Simulation summary

## Pa1 Rb4 Se8 Y3 [R-3m, no. 166]
r²SCAN+rVV10 results
electrons per atom (filled shells, Se 4p): 4.8
band centre from the Fermi level (filled shells, Se 4p): -3.96 eV